crystal; space group; system; theory; result
Au4HfSc; -; (010) slab, ~9 Å thick ({100} of the parent tetragonal lattice), outermost Au replaced by Hg; HSE06; DOS within ~0.2 eV of EF 0.380 states/eV per atom
La2FeGe4; Amm2; (010) surface, 8.7 Å film; HSE06; "DOS within ~0.2 eV of EF 0.310 states/eV per atom; spin polarization P close to the Fermi level 7.32 %; maximum local spin moment 2.599 μ_B"
Ga5Mg; #12; -; BEEF-vdW; DOS within ~0.2 eV of EF 0.351 states/eV per atom
RuWTa4; #123; -; HSE06; DOS within ~0.2 eV of EF 0.413 states/eV per atom
RuIr4Co3; P4/mmm; (110) surface, 7.5 Å film; N12; "DOS within ~0.2 eV of EF 1.619 states/eV per atom; spin polarization P close to the Fermi level -14.35 %; maximum local spin moment 1.436 μ_B"
Y4Ru2Ag; R-3m; -; r2SCAN+SOC; DOS within ~0.2 eV of EF 0.486 states/eV per atom
L12 Co3Ti; #221; (311) face, slab thickness = 5.3 Å; PBEsol; "DOS within ~0.2 eV of EF 1.298 states/eV per atom; spin polarization P close to the Fermi level -59.81 %; maximum local spin moment 1.481 μ_B"
Al2Zn3Ag3; #12; -; PBEsol; DOS within ~0.2 eV of EF 0.237 states/eV per atom
Zn2AuPd6; #69; (001) face, slab thickness = 12.0 Å; HSEsol; DOS within ~0.2 eV of EF 0.344 states/eV per atom
Cu3Ti2Si; #194; (10-10) face, slab thickness = 12.6 Å; r2SCAN; "DOS within ~0.2 eV of EF 0.509 states/eV per atom; spin polarization P close to the Fermi level 18.61 %; maximum local spin moment 1.160 μ_B"
Zn2Au4LaMg; #166; -; r2SCAN+SOC; DOS within ~0.2 eV of EF 0.421 states/eV per atom
NiHfSi3; #65; (100) face, slab thickness = 7.7 Å; r2SCAN; DOS within ~0.2 eV of EF 0.350 states/eV per atom
InZnZr2; #47; (110) face, slab thickness = 9.9 Å; PBEsol; DOS within ~0.2 eV of EF 0.955 states/eV per atom
Zr4Mg5; #139; (101) face, slab thickness = 7.6 Å; rMS-RPBEl; DOS within ~0.2 eV of EF 1.053 states/eV per atom
CuRh2Mo; #139; (100) face, slab thickness = 3.8 Å; PBEsol; DOS within ~0.2 eV of EF 1.417 states/eV per atom
NiCoGe2; #31; -; r2SCAN; DOS within ~0.2 eV of EF 0.320 states/eV per atom